Calculated properties

formula, symmetry, system, theory, lowest optical phonon at the zone centre (negative if imaginary) [cm⁻¹]
KTaO₃ (potassium tantalum oxide), Pm-3m, biaxially strained by +1% in the (001) plane, SevenNet-l3i5 (machine-learned potential), -151.2
TiAgAl₂, P4/mmm, -, SevenNet-0 (machine-learned potential), 89.82